Computed values

At the DD-RSH-CAM level, Pt on Ga's site in luzonite Ga3AlAs4 in P-43m (an ordered alloy) shows a distance from the Pt atom to its nearest neighbour, As (charge -2) of 2.42 Å and a displacement of the Pt atom from the lattice site (charge -2) of 0.00 Å.